{"formula": "beta-copper(II) pyrophosphate", "sg": "C2/m, #12", "xc": "r2SCAN shifted to the HSE06 gap", "refractive index at 589 nm for light polarized at 28° to a": 1.65, "refractive index (589 nm, 48° from c)": 1.83, "refractive index at 589 nm for light polarized along b": 1.87}
{"formula": "Na4BiInO6", "sg": "C2", "xc": "r2SCAN meta-GGA", "energy above the convex hull [meV/atom]": 0.0, "energy of cohesion [eV atom⁻¹]": 3.84, "ρ_calc [g/cm^3]": 5.61, "formation energy with SOC [eV atom⁻¹]": -1.629}
{"formula": "LaGaSn", "sg": "P3m1, #156", "xc": "r2SCAN meta-GGA", "spectral reflectance R(λ) at 450 nm [%]": 50, "spectral reflectance R(λ) at 550 nm [%]": 48, "spectral reflectance R(λ) at 633 nm [%]": 49, "spectral reflectance R(λ) at 650 nm [%]": 48}
{"formula": "CaScSb", "sg": "I4/mmm, #139", "xc": "r2SCAN+rVV10", "relative change in magnetic moment per unit volumetric strain, (dM/M)/(dV/V)": 0.21, "bulk modulus B [GPa]": 53.7}
{"formula": "SrCa2Pd9", "sg": "R-3m, #166", "xc": "r2SCAN meta-GGA", "imaginary dielectric function ε2 (interband only) at 0.5 eV": 60, "imaginary dielectric function ε2 (interband only) at 0.75 eV": 42, "imaginary dielectric function ε2 (interband only) at 1 eV": 46, "imaginary dielectric function ε2 (interband only) at 1.25 eV": 35, "imaginary dielectric function ε2 (interband only) at 1.5 eV": 23, "imaginary dielectric function ε2 (interband only) at 2 eV": 19}
{"formula": "Rb6InP3S14", "sg": "C2/c", "xc": "r2SCAN+rVV10", "number of electrons in occupied 4p states per Rb atom": 6.0, "occupied Rb 4p band centre relative to the VBM [eV]": -10.26, "number of electrons in occupied 5s states per In atom": 1.0, "occupied In 5s band centre relative to the VBM [eV]": -5.97, "number of electrons in occupied 5p states per In atom": 1.5, "number of electrons in occupied 3p states per P atom": 2.8}
{"formula": "Sr2AgFe2N3", "sg": "C2/c, #15", "xc": "r2SCAN shifted to the HSE06 gap", "principal refractive index at 589 nm (10° from b)": 2.85, "refractive index at 589 nm for light polarized at 15° to a": 3.69, "refractive index (589 nm, 13° from c)": 3.93}
{"formula": "BaSr2MoN4", "sg": "Pmn21, #31", "xc": "r2SCAN meta-GGA", "bulk modulus B [GPa]": 67.6}